First-principles data

low quartz (silicon(IV) oxide), Re atom occupying a Si lattice site (Re<sub>Si</sub>), charge state +1, total spin 1, approximate point group C2; r²SCAN on HSE06 geometries; total spin-up minus spin-down population of the O atoms 0.64 electrons; total spin-up minus spin-down population of the Re atoms 1.33 electrons; total spin-up minus spin-down population of the Si atoms 0.04 electrons